Computed values

When the point defect Sn_Al (site 2 of 3) in MoAl5 (P6322, hexagonal) (1 in 30) is calculated with LDA (remark: doubtful: it includes the strain energy of another functional's geometry), the substitutional energy is 1.12 eV.

When Zr substituting for Ta (site 1 of 2) in TaNbAsP (Pc) (1 in 8) is calculated with SG4 (remark: doubtful: it includes the strain energy of another functional's geometry), the substitutional energy is -0.64 eV.